First-principles data

a-SiO₂ with 4.1 OH groups per nm² after chemisorption of Ru(PhEt)(Et-chd) at a surface O-H site to form O-Ru(PhEt)(Et-chd·H)*, reaction Ru(PhEt)(Et-chd·H)* + H2 → RuH(PhEt)(Et-chd·H)* + H* (with that H on an atom that held the fragment), supercell area 1.45 nm², p_gas = 10 Pa
functional: transition-state theory on ωB97M-V//r2SCAN+rVV10
remark: not checked against measurements; a by-product's leaving isn't counted; a lower path may exist; a product has no bond to the surface, and might desorb; one patch of a glass that a learned potential made; other bonds change too; the precursor's own reaction is doubtful; the product can fall back, so it assumes a further step that takes 1 s; the saddle may be that of another motion; the slab has a lower form; with estimated vibrations
log10 of net reaction events per site per second at 150 °C, disregarding competing reactions: -5.9
log10 of net reaction events per site per second at 250 °C, disregarding competing reactions: -6.7
log10 of net reaction events per site per second at 350 °C, disregarding competing reactions: -7.2
log10 of net reaction events per site per second at 450 °C, disregarding competing reactions: -7.6

amorphous InGaZnO4 of low density (5.24 g/cm³), Zn atom (bonded to 4 O at 1.93 to 2.03 Å) (the lower in coupling of 2 such), defect-free, quenched sample 5
functional: HSE06 on r2SCAN geometries
remark: such values missed their lab check; a learned potential made the glass
⁶⁷Zn quadrupolar coupling constant C_Q: -20.7 MHz